DFT results

α-PbO2-type SnO2 (Pbcn), -2.4% uniaxial strain along [001] / LAK / median optical transition energy: 10.35 eV
trigonal Mg₄ZnHgAs₄ (P3m1), -4.5% strain applied along the [0001] axis / DFT-PBEsol / median optical transition energy: 2.869 eV / E(ε) − E(0): 11.77 meV per atom / uniaxial stress (tension positive): -3.922 GPa
orthorhombic POCl₃ (Pmn2₁), at a pressure of 4.5 GPa / r2SCAN+D3(BJ) / median optical transition energy: 10.70 eV
cubic silver phosphate, +2.25% biaxial strain parallel to (001) / revTPSS / median optical transition energy: 6.401 eV
La3Cu3Sb4 (I-43d) / DFT-PBEsol / median optical transition energy: 2.085 eV
orthorhombic BNH₅I (Cmc2₁) / r2SCAN+D3(BJ) / median optical transition energy: 8.372 eV
tetragonal Cs₃H₂F (I4/mmm) / DFT-r2SCAN / median optical transition energy: 9.928 eV / relative total energy (Cmcm phase taken as zero): 1.73 meV per atom
RbMgBiCl6 (P312) / AK13 / median optical transition energy: 11.33 eV
orthorhombic CS₂ (carbon disulfide) (Cmce) / r2SCAN+D3(BJ) / median optical transition energy: 4.366 eV
orthorhombic Mg₃SSe₂ (Immm) / TPSS / median optical transition energy: 6.029 eV
Ga3AlSe3S (P3m1), at 4.5 GPa / rMGGAC / median optical transition energy: 6.210 eV
triclinic MgCdGe₂P₃As (P1) / DFT-PBEsol / median optical transition energy: 3.573 eV